At the GGA-PBEsol level, Ga2AlAs3 (space group #156) shows a formation enthalpy of -0.35 eV/atom.

At the r²SCAN level, CrFeRh2 (space group #139) (remark: doubtful: it includes the strain energy of another functional's geometry) shows a formation enthalpy of 0.04 eV/atom.

According to MS2, ordered Zn0.5Cd0.5CO3 (space group #148) (remark: doubtful: it includes the strain energy of another functional's geometry) has a formation enthalpy of -1.36 eV/atom.

At the optB88-vdW level, ordered PtS0.5Se1.5 (space group #2) (remark: doubtful: it relaxed to a cell whose proportions differ from the given one's by over 8%) shows a formation enthalpy of -0.41 eV/atom.

According to r²SCAN, Mg2PbSnS4 (space group #65) has a formation enthalpy of -0.96 eV/atom.

At the DFT-LDA level, MnVTe4 (space group P-6m2) (remark: doubtful: it includes the strain energy of another functional's geometry) shows a formation enthalpy of -0.17 eV/atom.

According to DFT-LDA, CuSbF4 (space group #65) has a formation enthalpy of -1.76 eV/atom.

According to GGA-PBE, KGaF4 (space group I4/mcm) has a formation enthalpy of -2.64 eV/atom.

According to TPSS, VFe2Hf (space group #225) has a formation enthalpy of -0.15 eV/atom.

At the PBE+U level, Gd3Zn6Ga2 (space group I4mm) shows a formation enthalpy of -0.33 eV/atom.

According to DFT-LDA, Ga3Al4P7 (space group #160) (R3m chemical order, 43% hetero-pairs) (remark: doubtful: it includes the strain energy of another functional's geometry) has a formation enthalpy of -0.52 eV/atom.

According to DFT-LDA, Al2TeSe (space group R3m) has a formation enthalpy of -0.47 eV/atom.

At the GGA-PBE level, Ca2YNbO6 (space group Cc) shows a formation enthalpy of -3.04 eV/atom.

At the r2SCAN+SOC level, BaZrS3 (space group P63/mmc) (remark: doubtful: it includes the strain energy of another functional's geometry) shows a formation enthalpy of -2.09 eV/atom.

At the GGA-PBE level, PdFePt3Ni3 (space group P-4m2) shows a formation enthalpy of -0.12 eV/atom.

According to GGA-PBEsol, KLaSi4 (space group Pmmm) has a formation enthalpy of -0.24 eV/atom.